In experiments on HgIn2Te4 (I-42m), the band gap is 0.9 eV (defect stannite, single crystal, 300 K, direct, E perpendicular to c, electroreflectance).
Q: What does B3LYP give for defect stannite HgIn2Te4 (after r2SCAN+rVV10 structural relaxation)?
A: The calculated direct band gap is 1.45 eV.

Task: estimate the PBE0 result for Cr2SiO4 in Fddd.
Answer: calculated direct band gap 4.74 eV